Within PBE0@PBE, ordered Mg0.5Zn0.5Se (space group P3m1) is found to have a calculated bandgap of 3.37 eV.

Within PBE+D3(BJ), a 2D form of 1T-HfS2 (2L) is found to have an electron affinity χ of 5.20 eV.

Within PET-MAD-S 1.6+D3(BJ) (machine-learned potential), the (11-20) surface of InAlN2 (space group P3m1) (6.6 Å film) is found to have a surface energy of 1.77 J m-2.

Within PBEsol, a neutral missing Sc atom in ordered Ga0.25Sc0.75N (space group P-43m) (supercell of 32 atoms) is found to have a calculated widest band gap in the vicinity of the Fermi level of 1.339 eV and a calculated occupied-unoccupied gap of 0.398 eV.

A Cl substitutional on O (next to 2 Ti) in ordered PbZr0.5Ti0.5O3 (space group Pmm2) (1-in-24 replacement) was studied in PBEsol, where its substitution energy E_sub equals 2.77 eV.

Within LDA, a P substitutional on Ge in Si4GeC3 (space group P-43m) (1-in-4 replacement) (remark: doubtful: it includes the strain energy of another functional's geometry) is found to have a substitution energy E_sub of -2.59 eV.

A neutral Se vacancy (site 2 of 3) in WMo3S5Se3 (space group Cm) (24-atom cell, from the pure elements) was studied in rev-vdW-DF2 (remark: doubtful: it includes the strain energy of another functional's geometry), where its energy of formation equals 2.58 eV.

Within LDA, a Na substitutional on Hf (site 3 of 4) in Hf4ZrTi2IrSi8 (space group Pm) (with 12.5% sodium) is found to have a density of states N(E) averaged over approximately EF ± 0.4 eV of 0.424 states/eV per atom.